First-principles data

r²SCAN gives a (110)-oriented L21 ThAu2In surface (t_film = 7.5 Å) a γ_surf of 1.10 J/m^2.
r2SCAN+D3(BJ)+SOC predicts that a (100)-oriented PdGeBi surface (space group C2/m, No. 12) (t_film = 17.5 Å) (remark: doubtful: it includes the strain energy of another functional's geometry) has a γ_surf of 0.72 J/m^2.
vdW-DF-C09 gives the (110) face of Pt-Ni-Cu compound Pt2NiCu3 (space group C2/m, No. 12) (t_film = 10.1 Å) (remark: doubtful: it includes the strain energy of another functional's geometry) a γ_surf of 2.84 J/m^2.
PBEsol gives the (10-10) face of Ta-Co compound TaCo (space group P63/mmc, No. 194) (t_film = 12.9 Å) a γ_surf of 3.16 J/m^2.
r²SCAN predicts that a (100)-oriented Cu3SbTe4 surface (space group I-42m, No. 121) (t_film = 6.0 Å) has a γ_surf of 0.46 J/m^2.
LDA predicts that the (100) face of Pd-Ag compound Pd3Ag8 (space group C2/m, No. 12) (t_film = 8.6 Å) (remark: doubtful: it includes the strain energy of another functional's geometry) has a γ_surf of 1.54 J/m^2.
PBEsol gives the (010) face of Pd-Au-Zn compound Pd5Au2Zn2 (space group C2/m, No. 12) (t_film = 6.0 Å) a γ_surf of 1.66 J/m^2.
r²SCAN gives the (010) surface of Na2HOBr (space group P21/m) (5.6 Å film) a γ_surf of 0.40 J/m^2.
HSE06 predicts that the (100) face of hafnium tantalum silicide HfTaSi (space group P4/nmm, No. 129) (t_film = 9.5 Å) (remark: doubtful: it includes the strain energy of another functional's geometry) has a γ_surf of 2.69 J/m^2.
MACE-MPA-0 (machine-learned potential) gives the (001) surface of MgHf2O5 (space group Cmcm) (10.4 Å film) a γ_surf of 1.63 J/m^2.
LDA predicts that the (010) surface of ZrTiMo2C4 (space group C2/m) (7.7 Å film) (remark: doubtful: it includes the strain energy of another functional's geometry) has a γ_surf of 3.35 J/m^2.
PBEsol predicts that the (110) face of Fe-Pt-Pd-Ni compound Fe5Pt2Pd2Ni (space group P4mm, No. 99) (t_film = 5.6 Å) has a γ_surf of 2.37 J/m^2.
LDA (VWN) predicts that the (111) face of Yb-Sn compound YbSn3 (space group Pm-3m, No. 221) (t_film = 10.7 Å) (remark: doubtful: it includes the strain energy of another functional's geometry) has a γ_surf of 0.67 J/m^2.
vdW-DF3-opt1 gives the (101) face of yttrium germanide Y3Ge2 (space group P4/mbm, No. 127) (t_film = 7.3 Å) (remark: doubtful: it includes the strain energy of another functional's geometry) a γ_surf of 1.55 J/m^2.
HSE03 predicts that the (11-20) face of Zr-Au-Ga compound ZrAuGa (space group P63mc, No. 186) (t_film = 8.7 Å) (remark: doubtful: it includes the strain energy of another functional's geometry) has a γ_surf of 1.87 J/m^2.
optPBE-vdW predicts that the (10-10) face of Ti-Cu-Al compound TiCu2Al (space group P63/mmc, No. 194) (t_film = 3.5 Å) (remark: doubtful: it includes the strain energy of another functional's geometry) has a γ_surf of 2.01 J/m^2.
HSE06 gives the (010) surface of Hf4NbC2N3 (space group Cm) (6.8 Å film) (remark: doubtful: it includes the strain energy of another functional's geometry) a γ_surf of 1.63 J/m^2.
PET-OMat-S (machine-learned potential) predicts that the (10-11) face of tantalum cobalt germanide TaCo6Ge6 (space group P6/mmm, No. 191) (t_film = 3.7 Å) has a γ_surf of 1.28 J/m^2.
rev-vdW-DF2 gives the (110) face of yttrium telluride Y5Te (space group P4/mmm, No. 123) (t_film = 13.4 Å) (remark: doubtful: it includes the strain energy of another functional's geometry) a γ_surf of 0.95 J/m^2.
r²SCAN predicts that the (110) surface of LiO (space group Pnma) (7.9 Å film) has a γ_surf of 0.96 J/m^2.
r²SCAN gives the (100) face of V-Mo compound VMo (space group P4/nmm, No. 129) (t_film = 12.2 Å) (remark: doubtful: the cells may differ in a second way, such as a distortion that only some of them made, so their differences needn't come from the stated change) a γ_surf of 3.33 J/m^2.
r2SCAN+D4 gives the (100) face of La-Ag-Al compound LaAg2Al2 (space group I4/mmm, No. 139) (t_film = 6.7 Å) a γ_surf of 1.35 J/m^2.
r²SCAN gives the (110) face of Ta-Pd compound TaPd (space group P4/mmm, No. 123) (t_film = 7.9 Å) a γ_surf of 2.56 J/m^2.
r2SCAN+rVV10 predicts that the (101) surface of IrPtSn4 (space group P4/mmm) (7.4 Å film) has a γ_surf of 0.89 J/m^2.